Calculated properties

a-InGaZnO₄ at a low density of 4.75 g/cm³, O atom (bonded to 2 In and 1 Ga; 3.55 Å from the defect) at interstitial H (charge -1; as a hydroxyl; nearest metals Ga at 2.3 Å, Zn at 2.5 Å, Ga at 2.7 Å, Ga at 2.8 Å and Zn at 3.0 Å) by LAK on r2SCAN geometries (remark: such values missed their lab check; a learned potential made the glass; it may ionize in a larger cell; metals trap two of the electrons, and in HSE06 such forms are almost never as stable as charge +1; includes a lasting rearrangement of the glass) -> quadrupole coupling C_Q of ¹⁷O 4.79 MHz
SiO₂ (amorphous, 4.1 surface OH per nm²), Al atom (in C4H10Al; bonded to 2 C, and to O of the surface) of reacted AlEt3 (split into C4H10Al (on O) and C2H5 (on Si)), coverage 0.69 per nm² by r2SCAN ΔSCF on r2SCAN+rVV10 geometries (remark: its lab check passed, but had no case like this; one small patch, and a learned potential made the glass; the surface is metastable, as it has a lower form; its calibration, in a metal, may not carry over; other products may be lower) -> core-level Al 2p3/2 binding energy (from the vacuum level of the adsorbate-free surface, calibrated to one measured line) 79.29 eV